LC-ωPBE-D3(BJ)/SMD//B3LYP-D4 with no outer waters gives the aqueous conversion of [Ni(C3H6NO3)(H2O)4]⁺ (octahedral, triplet, ligand bound by 1 amine N and 1 carboxyl O, protonated at alcohol O) to [Ni(C3H6NO3)(H2O)3]⁺ (octahedral, triplet, ligand bound by 1 alcohol OH, 1 amine N and 1 carboxyl O, protonated at coordinated alcohol O) (balanced by liquid water; ligand, in any protonation state: L-serinate) (remark: not checked against measurements) a ΔG° at 25 °C of -4.6 kJ/mol.
r2SCAN-D4/SMD//B3LYP-D4 with no outer waters predicts that the aqueous conversion of [Sn(C2H3O2)(OH)3(H2O)2] (distorted octahedral, singlet, ligand bound by 1 carboxyl O) to [Sn(C2H4O2)(OH)4] (trigonal bipyramidal, singlet, ligand bound by 1 carboxyl O, protonated at carboxyl O) (balanced by liquid water; ligand, in any protonation state: acetate) (remark: not checked against measurements) has a ΔG° at 25 °C of 17.5 kJ/mol.
PBE0-D3(BJ)/SMD//B3LYP-D4 with no outer waters gives the aqueous conversion of [MoO2(C2H2O4)(C2O4)(OH)]⁻ (distorted octahedral, singlet, ligand bound by 3 carboxyl O, protonated at carboxyl O ×2) to [MoO2(C2HO4)(C2O4)(H2O)]⁻ (octahedral, singlet, ligand bound by 3 carboxyl O, protonated at carboxyl O) (balanced by liquid water; ligand, in any protonation state: oxalate) (remark: not checked against measurements) a ΔG° at 25 °C of 7.3 kJ/mol.
r2SCAN-D4/SMD//B3LYP-D4 with no outer waters gives the aqueous conversion of [Cu(HS)(H2O)] (linear, singlet) to [Cu(HS)(H2O)2] (T-shaped, singlet) (balanced by liquid water; ligand, in any protonation state: sulfide) (remark: not checked against measurements) a ΔG° at 25 °C of 2.9 kJ/mol.